Computed values

[DFT (PBE)] FeCo9 (space group Amm2), pressurized to 6 GPa: magnetization M = 1.68 μB/atom
[DFT (PBE)] LiPbTiH6 (space group F-43m), +2% equibiaxial strain in (001): magnetization M = 0.06 μB/atom
[PBE+D3(BJ)] CrBr2 (space group P-1), +1% biaxial strain in the (001) plane: magnetization M = 0.00 μB/atom
[r2SCAN meta-GGA] Ni (space group Fm-3m): magnetization M = 0.75 μB/atom; vs observed: saturation moment per atom 0.6 μB (fcc)
[DFT (PBE)] BaVO2S (space group Pmm2), [010] axis strained by +2.25%, remaining dimensions unchanged: magnetization M = 0.20 μB/atom
[rev-vdW-DF2] MnPS3 (space group C2/m), -1.5% biaxial strain in the (001) plane: magnetization M = 0.00 μB/atom
[r²SCAN+D3(BJ)] CuSn2ZnO4 (space group P4/nmm), in the unit cell of CdSn2ZnO4 (remark: doubtful): magnetization M = 0.04 μB/atom
[PBEsol+U] MnFeBr4, freestanding sheet, in the unit cell of MnFeCl4: magnetization M = 1.50 μB/atom
[r2SCAN meta-GGA] Fe7Co6Ni (space group P2/m), -0.5% biaxial strain in the (001) plane: magnetization M = 2.33 μB/atom
[DFT (PBE)] CuMnSb (space group I-4m2), -1% biaxial strain in the (100) plane: magnetization M = 0.00 μB/atom
[DFT (PBEsol)] ZnMn (space group Pm-3m): magnetization M = 1.39 μB/atom
[DFT (PBEsol)] BaCaRu2O6 (space group I-42m): magnetization M = 0.32 μB/atom
[DFT-LDA] ReWS4 (space group P-3m1), on the lattice of TaWS4: magnetization M = 0.00 μB/atom
[r2SCAN meta-GGA] DyPtBi (space group F-43m): magnetization M = 1.63 μB/atom
[LDA (VWN)] Pb2ZrRuO6 (space group C2/m): magnetization M = 0.20 μB/atom
[DFT (PBE)] FeZnTe2 (space group P-4m2): magnetization M = 0.00 μB/atom
[r2SCAN meta-GGA] Li14MnCoO9 (space group P3): magnetization M = 0.32 μB/atom
[DFT (PBE)] Co3Fe (space group P4/mmm), on the lattice of Pt3Fe: magnetization M = 1.25 μB/atom
[r2SCAN meta-GGA] NiFe2Co (space group I4/mmm): magnetization M = 1.94 μB/atom
[PBE+U] Mn7CoCr4O16 (space group C222): magnetization M = 0.07 μB/atom
[r2SCAN meta-GGA] CoPt2RuSi4 (space group Pm), at 4.5 GPa: magnetization M = 0.03 μB/atom
[r2SCAN meta-GGA] perovskite RbMnF3, [110] axis strained by +3%, remaining dimensions unchanged: magnetization M = 0.00 μB/atom
[PBE+U] Gd2Ir2O5S2 (space group I4/mmm): magnetization M = 1.39 μB/atom
[HSEsol] CdMnTe2 (space group Cm), +1.5% [100]/[010] shear strain: magnetization M = 0.00 μB/atom